DFT-r2SCAN run on SrGaP(001) slab [Pnma, no. 62] finished: surface energy γ = 0.7 J/m^2
band alignment (HSE06, as a correction to r2SCAN+rVV10) run on Ca₄Ta₆O₁₉(100) slab [I23, no. 197] (remark: about 1.0 eV more on a face of like energy) finished: HSE06 conduction band offset at the most stable surface relative to rutile TiO₂ = 0.66 eV
r2SCAN+rVV10 run on SnSi₄Te₄Se(112̄0) slab [R3m, no. 160] finished: surface energy γ = 0.5 J/m^2
DFT-HSE06 run on stannite CuZn2GaSe4 [I-42m] finished: lowest formation energy of an AB + BA antisite defect pair = 0.27 eV
HSE06+D3 run on YAgS₂ [R3m, no. 160] finished: computed minimum vertical gap between the valence and conduction bands = 3.42 eV, density = 4.77 g/cm3, energy relative to the most stable decomposition products = 58 meV per atom
rev-vdW-DF2 run on Nb3S2 [I4/mmm] finished: heat of formation = -0.8 eV per atom
an optimally tuned hybrid (PBE-based, with a spin-orbit correction) run on MgTe [F4̄3m, no. 216] finished: computed direct–fundamental bandgap difference (optimally tuned hybrid functional) = 0.00 eV
rev-vdW-DF2 run on Ge₃Te₄ [R3̄m, no. 166] finished: mean atomic volume = 28 Å³ per atom
DFT-r2SCAN run on karrooite (MgTi2O5) [Cmcm] finished: temperature derivative of the energy gap near 300 K at constant lattice parameters, from r2SCAN lattice dynamics = -0.368 meV/K
r2SCAN+rVV10 run on Zr₃AuS [Cmcm, no. 63] finished: K0 = 138 GPa
DFT (LDA) run on Zr₃RuO [Cmcm, no. 63] finished: shear modulus = 77 GPa, tensile modulus = 203 GPa
DFT-r2SCAN run on Ba₃VO₆ [Cmc2₁, no. 36] finished: K0 = 51 GPa
DFT-r2SCAN run on Ta₄Os(121) slab [I4/m, no. 87] finished: workfunction = 4.7 eV
DFT-r2SCAN run on In₃GaO₆(213̄4) slab [R3̄, no. 148] finished: adsorption energy of intact H₂ (r²SCAN) = -0.10 eV
DFT-r2SCAN run on Nb₃Cu₂ [I4/mmm, no. 139] finished: heat of formation = 0.0 eV per atom
G0W0 with the Bethe-Salpeter equation (from r2SCAN) run on Ruddlesden-Popper Ba₂SnO₄ [I4/mmm, no. 139] (remark: estimated for the indirect exciton, with the direct one at 4.91 eV) finished: computed optical band gap (G0W0-BSE) = 4.54 eV
r2SCAN+rVV10 run on Ca₂GdO₃(101̄2) slab [P3̄m1, no. 164] finished: workfunction = 3.2 eV
DFT-r2SCAN run on CuMg₂IrO₆(012) slab [P1, no. 1] (remark: may be polar) finished: surface energy γ = 1.3 J/m^2
DD-r2SCANH with spin-orbit coupling run on ScSb₁₅O₂₄ [Pm, no. 6] finished: computed bandgap = 4.0 eV
DFT-r2SCAN run on W2Mo3 [I4/mmm], (118) surface finished: surface energy γ = 3.5 J/m^2
r2SCANh run on Ca₇Pd₈SnTe₈O₄₈ [P1̄, no. 2] finished: maximum local magnetic moment = 0.57 μ_B, net magnetization = 0.00 T
DFT-HSE06 run on pyrochlore Pr₂Sn₂O₇ (remark: 4f levels left out) finished: computed bandgap = 4.4 eV
DFT-r2SCAN run on Li₄Zr₃S₈ [R3̄m, no. 166] finished: K0 = 48 GPa
DFT-r2SCAN run on Ta₄Ga₂C(010) slab [Pbam, no. 55] finished: surface energy γ = 2.6 J/m^2